Computed values

[r²SCAN-L] In3GaAlP5 (Cm) (remark: doubtful: it includes the strain energy of another functional's geometry): mixing energy relative to Ga4AlP5 and In4AlP5 in the Imm2 structure = 8.160 meV per atom